Simulation summary

Formula; Space group; System; Functional; γ_surf [J m⁻²]
Ti3Re2Ni; P4/mmm; (103) surface, no spin; DFT-r2SCAN; 2.7